Crystal & Symmetry & Case & Method & Lowest optical phonon at the zone centre (negative if imaginary) [cm⁻¹] \\
\hline
PdPtSe$_{2}$S$_{2}$ & - & freestanding sheet, +2.25% uniaxial strain along a shortest lattice vector & PET-OMAD-S+D3(BJ) (machine-learned potential) & 95.19 \\
NiFePBr & - & freestanding sheet, -1.6% uniaxial strain in its plane, at right angles to a shortest lattice vector & DFT-PBEsol & 81.70 \\
D022 NbAl$_{3}$ & - & +0.75% shear strain between [110] and [001] & DFT-PBEsol & 173.9 \\
SrPbTi2O6 & I-42m & - & SevenNet-l3i5 (machine-learned potential) & -157.3 \\
Sc$_{2}$YN$_{3}$ & P-3m1, #164 & - & SevenNet-0 (machine-learned potential) & 137.9 \\
TiNbRu2 & P4/mmm & - & PET-OMat-S (machine-learned potential) & 135.2 \\
GeS$_{2}$O$_{6}$ & P2$_{1}$/c, #14 & - & MACE-MPA-0 (machine-learned potential) & 81.45 \\
wurtzite SiGe & - & - & GFN1-xTB (tight binding) & 62.06 \\
Hf$_{2}$Rh & I4/mcm, #140 & - & optB88-vdW & 81.79 \\
wurtzite AlSb & - & -0.75% biaxial strain in the (10-10) plane & DFT-PBEsol & 41.72 \\
hexagonal Na$_{3}$Sb & P6$_{3}$/mmc, #194 & +0.8% biaxial strain in the (0001) plane & RPBE & 40.35 \\
hexagonal CdS & - & +1% biaxial strain in the (0001) plane & Stillinger-Weber (force field) & 96.00 \\
La$_{2}$Au$_{2}$GeIn & P3m1, #156 & - & PET-MAD-S 1.6 (machine-learned potential) & 48.69 \\
GeBi$_{2}$Te$_{4}$ & I-4m2, #119 & - & PET-OMat-S (machine-learned potential) & -98.29 \\
K2TeI6 & Fm-3m & - & MACE-MPA-0 (machine-learned potential) & -37.97 \\
InGaPAs & Pmm2 & -1.2% uniaxial strain along [010] & SevenNet-l3i5+D3(BJ) (machine-learned potential) & 76.88 \\